First-principles data

FeNiAu2 (P4mm, #99) was studied in HSE06 hybrid DFT, where its density of states within about 0.4 eV of the Fermi level equals 0.329 states/eV per atom, its spin polarisation near the Fermi level equals -30.58 % and its largest spin moment on one atom equals 3.467 μB. Within HSE06 hybrid DFT, CsK2Cr3Te6 (C2/m, #12) is found to have a net moment of 0.75 μB/atom.